First-principles data

| Crystal | System | Functional | Remark | Result |
|---|---|---|---|---|
| bare amorphous Al2O3 | surface Al atom (bonded to 4 O, and to Cl of the adsorbate; 1.0 Å below the adsorbate-free surface's top heavy atom) beside reacted BCl3 (split into BCl2 (on Al and O) and Cl (on Al)), coverage 0.90 per nm² | r²SCAN on r²SCAN+rVV10 geometries | one small patch, and a learned potential made the glass; other products may be lower | Bader atomic charge q(Al) in the electronic ground state 2.48 e; Bader charge on Al in the core-hole state, including the charge of the hole 2.87 e |
| wurtzite AlN | carbon–calcium defect pair (C_{N}–Ca_{Al}), charge 0, atom: Al with 3 N at 1.86 to 1.88 Å and 1 C at 1.94 Å, 1.9 Å from the defect | r²SCAN | - | ground-state q_Bader(Al) 2.37 e; change in Al Bader charge relative to the perfect crystal -0.03 e |
| pristine aluminum (111) substrate | surface Al atom (bonded to 6 Al, and to N of the adsorbate; 0.6 Å above the adsorbate-free surface's top heavy atom; one of 2 alike) beside intact adsorbed Zr(NMe2)4, adsorbate coverage of 0.91 per nm² | r²SCAN on r²SCAN+rVV10 geometries | - | Bader atomic charge q(Al) in the electronic ground state 0.79 e; Bader charge on Al in the core-hole state, including the charge of the hole -0.35 e |